Computed values

Task: estimate the r2SCAN+rVV10 with HSE06 band edges result for a gallium-on-indium antisite in luzonite-type In0.25Ga0.75As (in the growth that favours it most) (remark: Its formation energy is below zero at every Fermi level, so either the crystal takes up this defect in bulk, or a competing phase that would limit it isn't listed).
Answer: defect formation energy E^f for a mid-gap Fermi level -0.16 eV

Q: What does r2SCAN with HSE06 band edges give for lithium on the zinc site in tetragonal Zn2GaPN4 (I-4, no. 82) (site 2c at 0 0.5 0.25, in equilibrium with the phases into which the crystal would decompose) (remark: further charges may be stable)?
A: The defect formation energy E^f for a mid-gap Fermi level is 0.81 eV.

Q: What does r2SCAN with HSE06 band edges give for an oxygen vacancy in paraelectric barium aluminate (site 2c at 1/3 2/3 0.25, in the growth that favours it most) (remark: further charges may be stable; The perfect crystal gains by a distortion that a defect or a carrier set off in another calculation, so it is probably unstable at 0 K, and these numbers are for the undistorted form)?
A: The defect formation energy E^f for a mid-gap Fermi level is 0.42 eV.

Q: What does r2SCAN+rVV10 with HSE06 band edges give for a gallium-on-aluminum antisite in cubic ordered Ga0.75Al0.25Sb (P-43m, no. 215) (in the growth that favours it most)?
A: The defect formation energy E^f for a mid-gap Fermi level is -0.06 eV.

Task: estimate the r2SCAN with HSE06 band edges result for cobalt on the palladium site in orthorhombic CaPdP2O7 (Imma, no. 74) (in the growth that favours it most) (remark: further charges may be stable).
Answer: defect formation energy E^f for a mid-gap Fermi level 0.33 eV

Q: What does r2SCAN+rVV10 with HSE06 band edges give for O on Se's site in AsSe2 (C2) (site 4c at 0.2 0.38 0.35, in the growth that favours it most)?
A: The defect formation energy E^f for a mid-gap Fermi level is 0.54 eV.

Task: estimate the r2SCAN with HSE06 band edges result for interstitial H in diamond-cubic Ge (Fd-3m) (in the growth that favours it most).
Answer: defect formation energy E^f for a mid-gap Fermi level 2.27 eV

Q: What does r2SCAN with HSE06 band edges give for europium on the lanthanum site in orthorhombic LaMg2NbN4 (Pmn21, no. 31) (in the growth that favours it most)?
A: The defect formation energy E^f for a mid-gap Fermi level is 0.44 eV.